- diamond cubic elemental silicon, (Zn_Si + Fᵢ) complex, charge 0, spin 1/2, about Cs symmetry, nucleus: Si with 3 Si at 2.32 to 2.34 Å and 1 Zn at 2.51 Å, with the most spin: r2SCAN on HSE06 geometries integrated spin magnetization in the atom's Voronoi volume 0.280 electrons